Calculations on adsorbed Al(CH3)3 on Rh(111) with preadsorbed CH3 at 3.0 per nm² (1.01 nm² of surface per periodic cell) with rev-vdW-DF2 (remark: the search may have missed a lower arrangement of the layer) yield a shortest bond from adsorbate Al to surface Rh of 2.45 Å, a shortest bond from adsorbate C to surface Rh of 2.16 Å and a longest Al-C bond length within the adsorbate of 2.37 Å.
Calculations on Al(N(CH3)2)3F/RhAl(110) (Al/Rh termination) with rev-vdW-DF2 yield a shortest bond from adsorbate Al to surface Rh of 3.11 Å, a shortest bond from adsorbate Al to surface Al of 3.11 Å, a shortest bond from adsorbate N to surface Rh of 2.34 Å, a shortest bond from adsorbate N to surface Al of 2.06 Å, a longest Al-N bond length within the adsorbate of 1.94 Å and a longest C-N bond length within the adsorbate of 1.49 Å.